First-principles data

Crystal & Symmetry & System & Functional & Remark & Surface energy [J/m2] \\
\hline
orthorhombic CrHfSi (010) & No. 62 & 3.4-Å-thick slab & GGA-PBEsol & - & 2.55 \\
AlGaSrSe4(101) surface & P4/nbm & t_film = 12.0 Å & r²SCAN & - & 0.61 \\
Sr2IrGe & Amm2 & (110) surface, 9.5 Å film & vdW-DF2 & doubtful: it includes the strain energy of another functional's geometry & 0.60 \\
tetragonal NiRu$_{4}$Y$_{5}$ (101) & No. 123 & 13.2-Å-thick slab & r2SCAN+rVV10 & - & 2.17 \\
rhombohedral Ba$_{4}$N$_{2}$HBr (11$\bar{2}$0) & No. 166 & 8.0-Å-thick slab & DFT-LDA & doubtful: it includes the strain energy of another functional's geometry & 0.63 \\
tetragonal ZnRu$_{5}$Ta$_{4}$ (110) & No. 123 & 6.7-Å-thick slab & HSE & doubtful: it includes the strain energy of another functional's geometry & 2.41 \\
Nb2W2Mo3 & C2/m & (100) surface, 9.9 Å film & vdW-DF-cx & doubtful: it includes the strain energy of another functional's geometry & 3.64 \\
FrNa2Bi & Pmmn & (010) surface, 7.6 Å film & MS-B86bl & doubtful: it includes the strain energy of another functional's geometry & 0.19 \\
La2Mn2CGe2 & C2/m & (010) surface, 6.1 Å film & r²SCAN & doubtful & 1.09 \\
orthorhombic CrW$_{3}$B$_{4}$ (100) & No. 44 & 4.6-Å-thick slab & r²SCAN & - & 3.70 \\
monoclinic HgCu$_{2}$GeS$_{3}$Se (010) & No. 8 & 3.9-Å-thick slab & r²SCAN & - & 0.45 \\
cubic KF (110) & No. 221 & 6.7-Å-thick slab & HSE & - & 0.31 \\
Ca3Au9Sn2 & C2/m & (001) surface, 13.4 Å film & HSE & doubtful: it includes the strain energy of another functional's geometry & 0.83 \\
hexagonal PbZnYb (10$\bar{1}$0) & No. 186 & 4.1-Å-thick slab & HSE & doubtful: it includes the strain energy of another functional's geometry & 0.84 \\
tetragonal ordered In$_{0.4}$Ga$_{0.6}$As$_{0.8}$Sb$_{0.2}$ (100) & No. 119 & 8.4-Å-thick slab & GGA-PBEsol & - & 0.54 \\
Mn2Co4Ga2C & I4/mmm & (101) surface, 4.2 Å film & GGA-PBEsol & - & 2.22 \\
rhombohedral AuLiH$_{2}$ (11$\bar{2}$0) & No. 166 & 7.8-Å-thick slab & PET-OMAD-S (machine-learned potential) & - & 0.41 \\
tetragonal Co$_{4}$FeMn$_{5}$ (110) & No. 123 & 5.9-Å-thick slab & r²SCAN & - & 2.35 \\
Hf2ZrIrAu2Al3 & Amm2 & (010) surface, 11.6 Å film & MACE-MPA-0 (machine-learned potential) & - & 1.73 \\
orthorhombic CuAuBa$_{2}$ (010) & No. 38 & 6.8-Å-thick slab & GGA-PBEsol & - & 0.63 \\
cubic NiPdSb (110) & No. 216 & 8.3-Å-thick slab & TM & doubtful: it includes the strain energy of another functional's geometry & 1.43 \\
Ir2ZnGa & P4/mmm & (110) surface, 8.5 Å film & r²SCAN & - & 1.99 \\
tetragonal ScLa$_{2}$Mg$_{5}$ (100) & No. 139 & 12.5-Å-thick slab & SCAN+rVV10 & doubtful: it includes the strain energy of another functional's geometry & 0.96 \\
rhombohedral Y$_{5}$CN$_{4}$ (11$\bar{2}$0) & No. 166 & 6.9-Å-thick slab & r²SCAN & - & 2.09 \\